Simulation summary

HSE06+D3 predicts that C$_4$F$_6$ (space group R$\bar{3}$m, No. 166) (+1% (0001) biaxial strain) has a calculated E$_g$ of 7.73 eV. MVS gives PdAu2 (space group Cmcm) a DOS within ~0.4 eV of E$_F$ of 0.291 states/eV per atom. PBEsol gives FeNi$_2$S$_4$ (space group C2/m, No. 12) a lowest q = 0 optical phonon frequency ν$_{opt}$ (minus sign if imaginary) of 78.65 cm^-1. WC gives MgScAl$_6$ (space group P4/mmm, No. 123) a DOS within ~0.2 eV of E$_F$ of 0.407 states/eV per atom.